We ran LAK on r²SCAN geometries on an O atom (bonded to 1 In, 2 Ga and 1 Zn; 3.53 Å from the defect) at interstitial H (charge -1; as a hydroxyl; nearest metals Ga at 2.5 Å, In at 2.7 Å, In at 2.8 Å, In at 3.0 Å and Ga at 3.0 Å) in a-In–Ga–Zn–O with cation ratio In:Ga:Zn = 2:3:1 (remark: such values missed their lab check; a learned potential made the glass; it may ionize in a larger cell; metals trap two of the electrons, and in HSE06 such forms are almost never as stable as charge +1) and found that its ¹⁷O quadrupole coupling constant (C_Q) is -3.25 MHz.